HSE06 hybrid DFT predicts that zinc-blende CuO (+2.4% strain along [110], no Poisson relaxation) (remark: doubtful: the cells may differ in a second way, such as a distortion that only some of them made, so their differences needn't come from the stated change) has a DOS near EF (about ±0.2 eV) of 0.837 states/eV per atom, a strain energy of 3.469 meV/atom and a σ_uniaxial (tensile > 0) of 3.814 GPa.

TPSS gives HfNbMo2 (P4/mmm) a DOS near EF (about ±0.2 eV) of 1.143 states/eV per atom and a mean carrier speed at the Fermi energy of 4.671 10⁵ m/s.

r²SCAN+rVV10 predicts that NiAs-type TiSe (+1% (11-20) biaxial strain) has a DOS near EF (about ±0.2 eV) of 0.568 states/eV per atom, a strain energy of 2.073 meV/atom and a half-trace of the in-plane stress tensor (compression negative) of 2.202 GPa.

mBEEF gives CMn2 (P-3m1) (in the CV2 lattice) a DOS near EF (about ±0.2 eV) of 0.643 states/eV per atom, a mean carrier speed at the Fermi energy of 3.164 10⁵ m/s, a spin polarization near the Fermi level of -43.35 % and a largest atomic spin magnetic moment of 2.892 Bohr magnetons.

vdW-DF3-opt1 gives LaPt2Au (P4/mmm) a DOS near EF (about ±0.2 eV) of 0.346 states/eV per atom and a mean carrier speed at the Fermi energy of 3.926 10⁵ m/s.

AM05 predicts that Mg4CuGa (I422) has a DOS near EF (about ±0.2 eV) of 0.383 states/eV per atom.

DFT (PBEsol) predicts that Zr4Si2CN (P-3m1) (-2.25% (0001) biaxial strain) has a DOS near EF (about ±0.2 eV) of 0.337 states/eV per atom, a strain energy of 13.53 meV/atom and a half-trace of the in-plane stress tensor (compression negative) of -6.428 GPa.

DFT-LDA predicts that ZrTaMo2 (Fm-3m) (in the ZrTaNb2 lattice) has a DOS near EF (about ±0.2 eV) of 1.224 states/eV per atom and a mean carrier speed at the Fermi energy of 4.966 10⁵ m/s.

r2SCAN meta-GGA gives Ca2Cu3Sn (R-3m) a DOS near EF (about ±0.2 eV) of 0.435 states/eV per atom, an orientationally averaged unscreened plasma frequency of 4.881 eV, a ħω_p,ab of 4.379 eV, a Drude plasma energy ħω_p along the c axis of 5.754 eV, a directionally averaged resistivity–mean free path product of 14.40 10⁻¹⁶ Ω m² and a ρ0λ within the basal plane of 16.97 10⁻¹⁶ Ω m².

HSE06 hybrid DFT gives Sc2PBi (P63/mmc) (+0.5% (11-20) biaxial strain) a DOS near EF (about ±0.2 eV) of 0.274 states/eV per atom, a strain energy of 0.533 meV/atom and a half-trace of the in-plane stress tensor (compression negative) of 0.687 GPa.

DFT (PBEsol) gives YCu6Sb (P4/mmm) a DOS near EF (about ±0.2 eV) of 0.499 states/eV per atom.

r²SCAN+rVV10 predicts that Ti3Te (P63/mmc) has a DOS near EF (about ±0.2 eV) of 1.203 states/eV per atom.